crystal & symmetry & case & functional & remark & density of states within about 0.4 eV of the Fermi energy [states/eV per atom] \\
\hline
tetragonal intermetallic V$_{2}$Ir$_{3}$Al & P4/mmm, No. 123 & tin substituting for aluminum (Sn$_{Al}$), 1/4 substitution & HSE06 hybrid DFT & - & 0.569 \\
tetragonal Zr$_{2}$PtGe$_{2}$ (zirconium platinum germanide) & P4/mbm, No. 127 & neutral platinum-on-germanium antisite defect (Pt$_{Ge}$), 30-atom host supercell & revTPSS & doubtful: the average over energy may be far from the value at the Fermi level itself, and can even change the other way & 0.471 \\
orthorhombic intermetallic SrMg$_{4}$Zn & Pmma, No. 51 & - & r2SCAN+SOC & - & 0.464 \\
tetragonal intermetallic Mg$_{6}$GaSn & P4/mmm, No. 123 & neutral gallium-on-magnesium antisite defect (Ga$_{Mg}$) (next to 8 Mg and 4 Sn), 32-atom host supercell & r2SCAN+D3(BJ) & - & 0.347 \\
orthorhombic In$_{2}$PSb & Amm2, No. 38 & - & DFT-LDA & - & 0.397 \\
hexagonal intermetallic Zr$_{2}$TiAl$_{3}$ & P6$_{3}$/mmc, No. 194 & neutral zirconium-on-aluminum antisite defect (Zr$_{Al}$), 36-atom host supercell & r2SCAN+SOC & doubtful: the average over energy may be far from the value at the Fermi level itself, and can even change the other way & 0.854 \\
PdIn6 & P4/mmm & neutral In-on-Pd antisite, 28-atom cell & DFT (PBEsol) & - & 0.452 \\
ZrTiSe2Te2 & - & sheet & AM05 & - & 0.372 \\